We ran HSE06 on tetragonal GaAlSb2 (space group P-4m2) (P-4m2 order with 22% unlike pairs) and found that its calculated band gap Eg is 1.29 eV.
When 4H-zinc monosulfide is calculated with WC, the calculated band gap Eg is 1.93 eV. Experimentally, ZnS (P63mc) has a band gap of 3.85 eV (4H).
When trigonal YAg3Sb2 (space group P-3m1) is calculated with HSE06, the calculated band gap Eg is 0.00 eV.
When cubic Be3HgSe4 (space group P-43m) is calculated with HSE06, the calculated band gap Eg is 2.65 eV.
When monoclinic NaS8 (space group Cm) (at 1.5 GPa) is calculated with HSE06, the calculated band gap Eg is 0.00 eV.
We ran evGW0@PBEsol on orthorhombic iodine(V) fluoride (space group Cmc2_1) (at 2 GPa) and found that its calculated band gap Eg is 8.59 eV.
We ran r2SCAN on Nb2Ir2GaBi (space group I-42d) (on the lattice of Nb2Co2GaBi) and found that its calculated band gap Eg is 0.62 eV.
We ran LDA on cubic Ni2AgPb (space group Fm-3m) and found that its calculated band gap Eg is 0.00 eV.
We ran PBEsol on hcp copper and found that its calculated band gap Eg is 0.00 eV. When Cu (phase not stated) is measured, the band gap is 0 eV (a metal, no gap).
We ran GLLB-SC on monoclinic BaHfSb2O8 (space group C2/m) (+0.75% biaxial strain in the (001) plane) and found that its calculated band gap Eg is 5.41 eV.
When HgB2GeO6 (space group R-3) (-2.25% biaxial strain in the (11-20) plane, other dimensions held) is calculated with LDA, the calculated band gap Eg is 2.49 eV.
We ran evGW0@r²SCAN on rhombohedral SrSnZr2O6 (space group R3) and found that its calculated band gap Eg is 4.54 eV.
We ran evGW0@r²SCAN on monoclinic CsAgS3 (space group C2/c) (+2% biaxial strain in the (001) plane) and found that its calculated band gap Eg is 3.35 eV.
We ran PBEsol on rhombohedral Sn5STe4 (space group R3m) (+3% biaxial strain in the (11-20) plane) and found that its calculated band gap Eg is 0.00 eV.
We ran HSE03 on rhombohedral Co2CrGaO6 (space group R3) (-0.8% biaxial strain in the (0001) plane) and found that its calculated band gap Eg is 2.50 eV.
When ZnTa2O6 (space group C2) (+2.4% biaxial strain in the (001) plane) is calculated with HSE06, the calculated band gap Eg is 5.21 eV. In experiments on unstrained ZnTa2O6 (Pbcn), the band gap is 4.36 eV.
We ran r2SCAN on G-phase MnAl12 (+0.75% biaxial strain in the (001) plane) and found that its calculated band gap Eg is 0.00 eV.
We ran B1WC on monoclinic Mg2Ge2P3As (space group C2) and found that its calculated band gap Eg is 2.10 eV.
We ran HSE06 on triclinic Ag4Zn2Si2SeSTe6 (space group P1) (on the lattice of Ag4Cd2Si2SeSTe6) and found that its calculated band gap Eg is 0.72 eV.
We ran HSE06 on tetragonal YCuCoP2 (space group I-4m2) and found that its calculated band gap Eg is 0.00 eV.
We ran M06-SX on orthorhombic CdHg3Te4 (space group Pmn2_1) and found that its calculated band gap Eg is 0.46 eV.
When trigonal TiW3C2N2 (space group P3m1) (on the lattice of CrW3C2N2) is calculated with PBEsol, the calculated band gap Eg is 0.00 eV.
We ran SCAN+rVV10 on ST12 carbon and found that its calculated band gap Eg is 5.50 eV. In the lab, C (diamond, Fd-3m) shows a band gap of 5.4 eV (298 K).
When triclinic MgY2Zn2Cd2 (space group P-1) is calculated with r²SCAN+SOC, the calculated band gap Eg is 0.00 eV.